DFT results

- CdTe [F-43m], (111) surface, 18.9 Å slab, with a stepped cut in a cell of 9.27 × 9.27 Å at 60°, on one of the slab's two faces, for the Te atom 0.06 Å below the outermost atom: r2SCAN (remark: may depend on the slab's thickness) Bader charge -0.64 e, shortest Te-Cd distance 2.867 Å
- a Ga vacancy with added 2 H near the interface of amorphous SiO2 on amorphous InGaZnO4, 2.6 Å into the amorphous InGaZnO4 from interface 1: r2SCAN (remark: one site in one model; not checked against measurements) binding energy (positive if bound) relative to 2 free H atoms (charge 0 before and after) 9.12 eV
- amorphous phase of InGaZnO₄ (3 K/ps quench), Zn atom (bonded to 5 O; 3.05 Å from the defect) at interstitial H (charge -1; as H on metal; nearest metals Zn at 1.7 Å, In at 2.0 Å, Ga at 2.4 Å, Zn at 3.0 Å and Ga at 3.1 Å): LAK on r²SCAN geometries (remark: such values missed their lab check; a learned potential made the glass; usually not the lowest form at this charge) quadrupole coupling C_Q of ⁶⁷Zn 12.5 MHz
- Na_Ta substitutional defect in amorphous Ta₅₀Si₂₀N₃₀, mean over sites: r2SCAN (remark: not checked against measurements; a learned potential made the glass) substitution energy (against bulk Na and bulk Ta) 1.72 eV
- polar orthorhombic HfO₂ (space group 29) with cation-site Pb at 6.25% and compensating O vacancies on 3.12% of the O sublattice, stress-free, one quasi-random Hf30Pb2O62 cell: HSE06 (remark: not checked against measurements) theoretical band gap (counting any defect levels) 4.05 eV
- amorphous oxide with a metal composition of In:Ga:Zn = 5:1:3, In atom (neighbours O at 2.14, 2.15, 2.15, 2.15, 2.18 and 2.46 Å; nearest metal In at 3.23 Å; 3.75 Å from the defect) at interstitial H (charge 0; as H on metal; nearest metals Zn at 1.7 Å, In at 2.7 Å, In at 2.9 Å, Zn at 2.9 Å and In at 3.5 Å): r2SCAN (remark: a learned potential made the glass; the structure isn't a minimum in HSE06; this form is never the stable one in HSE06) net s spin on the atom (in its PAW sphere) -0.001 electrons, net p spin on the atom (in its PAW sphere) -0.001 electrons, net d spin on the atom (in its PAW sphere) 0.001 electrons
- 4H-silicon carbide, Si self-interstitial, 4H polytype, charge -1, spin 1/2, about C1 symmetry, nucleus: Si with 4 C at 1.82 to 1.91 Å and 1 Si at 2.48 Å, 2.48 Å from the atom with the most spin: DD-PBE0 on HSE06 geometries (remark: this charge is never the stable one; the isotropic part lacks core polarization) isotropic ²⁹Si hyperfine coupling a -20.0 MHz, axial ²⁹Si hyperfine coupling b (A∥ = a + 2b) -0.35 MHz
- wurtzite Al₀.₆₇Sc₀.₃₃N(0001) film sandwiched between two Pt(111) electrodes under short-circuit boundary conditions, 8 cation planes thick, ordered alloy with zigzag chains of the rarer cation, at -2% biaxial strain, fcc Pt strained to fit the film, abrupt single-domain model, planes counted from the interface that the polarization points away from: r²SCAN+rVV10 (remark: not checked against measurements) density of states at the Fermi level in cation plane 1 0.019 per eV per cation, density of states at the Fermi level in cation plane 2 0.0019 per eV per cation, density of states at the Fermi level in cation plane 3 0.00023 per eV per cation, density of states at the Fermi level in cation plane 4 4.6e-05 per eV per cation, density of states at the Fermi level in cation plane 5 0.00016 per eV per cation, density of states at the Fermi level in cation plane 6 0.00043 per eV per cation